Calculated properties

| Formula | System | Functional | Remark | Equilibrium defect charge for any Fermi-level position in the band gap of 4H-SiC [e] |
|---|---|---|---|---|
| Al on Si's site near the interface of nitrided SiO2 on the polar faces of 4H-SiC | d = 0.5 Å into 4H-SiC, interface 1, 4H-SiC (0001) (Si face)/nitrided SiO$_2$ | r²SCAN | one site in one model; shallow levels aren't counted | -1 |